| compound | space group | case | functional | remark | result |
|---|---|---|---|---|---|
| a shorted capacitor of polar (Pca21) Hf0.5Zr0.5O2 (001) between Mo(110) electrodes | - | 8 cation planes thick, ordered alloy, bcc Mo strained to fit the film, abrupt single-domain model, polarization counted from cubic fluorite, with Nb in place of the metal of the electrode's first plane at its top interface, polarized away from the top interface | LDA on r2SCAN+rVV10 geometries | the same calculation in HSE06 missed its lab check | electron barrier (interface that the polarization points away from) 0.80 eV; electron barrier (interface that the polarization points toward) 1.34 eV; hole barrier (interface that the polarization points away from) 3.20 eV; hole barrier (interface that the polarization points toward) 2.65 eV |
| the second intermediate in the aqueous cleavage of the Sn-N bond of SnF3-NHSn(OH)3 (a cluster model of the oxidised surface of a nitride of Sn) by HF2⁻ | - | 3 further explicit waters, etchant at 1 mol/L, a path on which the metal first binds the new group; at this point: with the bond whole and a new group other than water on the metal | ωB97M-V/SMD//B3LYP-D4 | - | Sn-N Wiberg bond order (bond to the leaving group) 0.51; intrinsic atomic orbital charge on the central Sn 2.10 e; intrinsic atomic orbital charge on the leaving N -0.96 e |
| PH3 on OH/H-terminated GaN(10-10), one OH per top Ga and one H per top N | - | coverage 1.01 per nm², intact | ωB97M-V//r2SCAN+rVV10 | not checked against measurements | adsorption energy (negative if bound) -0.37 eV |
| atomic fluorine on Mo(110) | - | the most weakly bound atom of an adsorbed layer of 10.7 F atoms/nm² (6 per cell), with the others left on the surface, most stable site | rev-vdW-DF2 | - | largest displacement of a host atom (in the cell, from all its F atoms together) 0.24 Å; strain energy of the host lattice (in the cell, from all its F atoms together) 0.52 eV |
| reaction NiCp(NO)* + H* → Ni(NO)* + CpH* on Ni/Si-terminated NiSi(010) (axes b < a < c) | - | - | rev-vdW-DF2 | this method puts whole depositions too far uphill | reaction energy (each species adsorbed separately) -0.54 eV |
| Cu in fcc Rh: grain-boundary diffusion, Σ9 (221)[1-10] symmetric tilt | - | - | r2SCAN | this method missed its lab check | segregation energy from its most stable site in bulk Rh (negative if bound) -0.13 eV |
| amorphous SiBCN with 8 at.% H (Si28B24N54C8H10 model) | - | reaction B-C + CH3OH → B-OCH3 + H-C of one molecule with one B-C bond, at one 1.64 Å bond picked for a low transition state, with the attacked B bonded to 1 N and 2 C, and the leaving C to 2 B and 2 Si at angles of 91°, 117° and 121° to the bond | r2SCAN+rVV10 | this method missed its lab check on reaction energies; the glass is a bond-switching model; this glass's gap and easiest reactions may be those of defects; the molecule splits at another bond first | free energy of reaction (each gas at 1 bar, 25 °C) -1.38 eV; free energy of reaction (each gas at 1 bar, 400 °C) -0.61 eV; free energy of reaction (each gas at 1 bar, 900 °C) 0.37 eV |
| amorphous Ga-Zn oxide (Ga:Zn = 1:1) | - | Ga atom (bonded to 4 O; 3.48 Å from the defect) at an O vacancy holding two H (charge 0; as two H on metals; the missing O was bonded to 2 Ga and 1 Zn; nearest metals Ga at 1.7 Å, Ga at 2.0 Å, Zn at 2.4 Å, Zn at 3.0 Å and Zn at 3.3 Å) | LAK on r2SCAN geometries | such values missed their lab check; a learned potential made the glass | quadrupole coupling C_Q of ⁷¹Ga 16.3 MHz |
| BN | F-43m | interstitial H at the perfect screw dislocation, Burgers vector 1/2⟨110⟩, line along ⟨110⟩, lowest core structure found, one defect per 10.2 Å of line | dielectric-dependent r2SCAN hybrid on r2SCAN geometries | the same calculation in r2SCAN missed its lab check in Si | binding energy to the dislocation (positive if they attract, charge +1) 2.92 eV |
| rutile TiO2 with 4 Ti replaced by Sb, plus 1 Ti vacancy, per 12 formula units | - | lowest arrangement found, stress-free, space group Pmm2, the ideal rutile cell's axes a ≤ b, single domain at 0 K and fixed strain | LDA | the same calculation in r2SCAN+rVV10 missed its lab check; the rutile cell can't hold a distortion that may lower it; functionals disagree over twofold along one direction; the cell is polar, so this may be a frozen ferroelectric's response; undoped rutile TiO2 comes out much too soft | lowest principal static permittivity 40.8; middle principal static permittivity 77.7; highest principal static permittivity 121 |
| oxygen vacancy with incorporated nitrogen near the interface between amorphous HfO2 and the amorphous In2O3 beneath it | - | 1.3 Å into the amorphous In2O3 from interface 1 | r2SCAN | one site in one model; a nearby site is lower; a lower state of another sort isn't counted; a lower structure may be missing; the passivant doesn't stay bonded at the defect; includes a wider rearrangement of the stack; an unsure charge correction; not checked against measurements | binding energy (positive if bound) relative to a free N atom (Fermi level at the VBM of amorphous In2O3) 6.30 eV; binding energy (positive if bound) relative to a free N atom (Fermi level at mid-gap of amorphous In2O3) 4.61 eV |
| bare m-HfO2(-111) surface | - | Zr atom (in C9H17N2Zr; bonded to 2 N and 5 C, and to 2 O of the surface) of the adsorbed product of the step ZrCp(NMe2)3 → Zr(C5H5)(NMe2)2* + NMe2*, coverage 0.76 per nm² | r2SCAN on r2SCAN+rVV10 geometries | the product may have lower forms | Bader charge of Zr (ground state) 2.33 e; Bader charge of Zr (with the core hole, counting its charge) 2.21 e; adsorbate's gain of Bader electrons with the core hole (which overstates the charge transfer) 0.38 |
| the reaction HfCp2(NH)Cl2* → HfCp2(NH)Cl* + Cl* on Hf/N-terminated HfN(100) | - | - | RPBE//rev-vdW-DF2 | this method puts whole depositions too far uphill | reaction energy (each species adsorbed separately) -0.46 eV |
| Ta4N5 | I4/m, No. 87 | substitutional Sb on the N site (SbN), the lowest of the inequivalent sites | r2SCAN | not checked against measurements | solution energy (against bulk Sb and N2) 8.07 eV |
| Si vacancy (V_Si) near the SiO2/4H-SiC(1-100) interface | - | 5.5 Å into the 4H-SiC from interface 1, at a site bonded to 4 C | HSE06 | one site in one model; the defect moves or rebonds away from this site; this method missed its lab check | transition level above valence band of amorphous SiO2 (+1/0) 4.22 eV; transition level below conduction band of amorphous SiO2 (+1/0) 3.25 eV; transition level above valence band of 4H-SiC (0/-1) 2.27 eV; transition level below conduction band of 4H-SiC (0/-1) 0.86 eV; transition level above valence band of amorphous SiO2 (0/-1) 4.43 eV; transition level below conduction band of amorphous SiO2 (0/-1) 3.05 eV |
| SnS-structured monolayer PbGeSSe with Ge and Se uppermost and Pb and S lowermost | - | uniform polarization reversal at fixed lattice, s is the path length over all atoms | r2SCAN+rVV10 | not checked against measurements | polar displacement of the metals along the armchair axis at s = 0.09 Å 0.28 Å; polar displacement of the metals along the armchair axis at s = 0.17 Å 0.24 Å; polar displacement of the metals along the armchair axis at s = 0.28 Å 0.16 Å; polar displacement of the metals along the armchair axis at s = 0.37 Å 0.09 Å; polar displacement of the metals along the armchair axis at s = 0.47 Å 0.00 Å; polar displacement of the metals along the armchair axis at s = 0.61 Å -0.12 Å |
| zincblende gallium arsenide | F-43m, No. 216 | Au interstitial (Au_{i}), net spin 1 μB at charge 0 and 0 μB at charge -1, in a metastable form at charge -1 | r2SCAN | one charge is never the lowest (negative U); such values missed their lab check | emission width at 0 K (hole capture at charge -1) 0.12 eV |
| zircon (ZrSiO4) | - | substitutional N on the O site (NO), net spin 0 μB at charge +1 and 1 μB at charge 0 | DD-r2SCAN | one charge is never the lowest (negative U); the same atoms are lower as another defect; a lower electronic state was found; such values missed their lab check | relaxation energy (charge +1, from the geometry of charge 0) 2.24 eV; relaxation energy (charge 0, from the geometry of charge +1) 5.02 eV |
| bare (100) surface of TiN | - | ordered monolayer of the carboxylic acid C19H38O2 (R-COOH → RCOO* + ½ H2, R = octadecyl), 3.74 molecules per nm², 1 per cell | BEEF-vdW on rev-vdW-DF2 geometries | not checked against measurements | reaction energy per molecule (from the uncoated surface and the gas, negative if favourable) -3.37 eV; work function of the uncoated surface 3.15 eV |
| Si4O5N2 on Si(001) | - | Si atom (bonded to 4 Si at 2.36 to 2.39 Å; 2.7 Å from the defect's centre; 4.8 Å into the Si from the interface) at interstitial H (charge -1; 7.4 Å into the Si from the interface) in a stack | HSE06 | one small model of the interface | intrinsic-atomic-orbital (IAO) charge of Si (ground state) -0.03 e |
| (001) silicon with a nitrided SiO2 dielectric | - | added O atom (bonded to 1 H at 0.96 Å and 1 Si at 1.61 Å with an angle of 123°; 5.0 Å into the amorphous SiO2 from the interface) at a Si dangling bond (backed by three O) with added OH (charge 0; 5.4 Å into the amorphous SiO2 from the interface) in a stack | HSE06 | one small model of the interface | intrinsic-atomic-orbital (IAO) charge of O (ground state) -0.86 e |
| gaseous SiCl2BrI | - | name: bromodichloroiodosilane | G0W0@ωB97X-D3(BJ)//ωB97X-D3(BJ) | - | binding energy of occupied level 7 (counted from the highest, with levels of like energy grouped) 14.1 eV; binding energy of occupied level 8 (counted from the highest, with levels of like energy grouped) 14.5 eV; binding energy of occupied level 9 (counted from the highest, with levels of like energy grouped) 14.9 eV; binding energy of occupied level 10 (counted from the highest, with levels of like energy grouped) 17.7 eV |
| GaF3(01-12) slab at its fivefold-coordinated site | - | ligand transfer F* + AlCl3 → Cl* + AlFCl2, which hands Cl to a top Ga atom (originally bonded to 5 F), 2.01 nm² cell | RPBE//r2SCAN+rVV10 | r2SCAN+rVV10 missed its lab check on barriers; no saddle was found; the ligand ends on another atom | activation barrier (from the adsorbed state) 0.29 eV |
| layered Ruddlesden-Popper perovskite Sr4Zr3O10 | - | (001) film at -2% biaxial strain, space group P21/c | DD-PBE0 on r2SCAN+rVV10 geometries | not checked against measurements; the Ruddlesden-Popper cell can't hold tilts that may lower it | theoretical band gap 6.0 eV |